DFT results

## P63/mmc Mg(0001) on Pmc21 InGaN2(010) [wurtzite (10-10)], fit 3
r2SCAN+rVV10 with HSE06 band edges results
remark: this method failed a lab check: a barrier's change between two metals on one substrate
electron Schottky barrier: 0.00650 eV
hole Schottky barrier: 1.59 eV

## Im-3m Na(100) on Fm-3m CoO(100)
r2SCAN+rVV10 results
shortest interatomic distance across the interface: 2.36 Å
interface dipole: -0.431 eV

## Pnma CaH2(001) on F-43m AlSb(110)
r2SCAN+rVV10 with HSE06 band edges results
VBM of CaH<sub>2</sub> relative to AlSb: -2.25 eV
CBM of CaH<sub>2</sub> relative to AlSb: 0.326 eV

## Pm-3m CsHgF3(100) on Pm-3m SrTiO3(100), fit 3
r2SCAN+rVV10 with HSE06 band edges results
VBM of CsHgF<sub>3</sub> relative to SrTiO<sub>3</sub>: -0.935 eV
CBM of CsHgF<sub>3</sub> relative to SrTiO<sub>3</sub>: -1.94 eV

## SnS on PtTeSe
r2SCAN+rVV10 with HSE06 band edges results
remark: this method failed a lab check: barrier for holes
VBM of PtTeSe relative to SnS: -0.122 eV

## GaAs (110)/RuIn<sub>3</sub> (101) junction
r2SCAN+rVV10 with HSE06 band edges results
VBM of GaAs relative to RuIn<sub>3</sub>: -0.233 eV
CBM of GaAs relative to RuIn<sub>3</sub>: 0.513 eV

## film of Sn (110) on YZn (110)
r2SCAN+rVV10 results
W<sub>sep</sub>: 2.02 J/m^2
shortest interatomic distance across the interface: 2.75 Å
V<sub>CPD</sub>: 0.812 eV

## NbIr (101)/rhombohedral Ga<sub>2</sub>O<sub>3</sub> (01-12) interface, coincidence cell 2
r2SCAN+rVV10 with HSE06 band edges results
remark: this method failed a lab check: a barrier's change between two metals on one substrate
electron Schottky barrier: 0.885 eV
hole Schottky barrier: 3.75 eV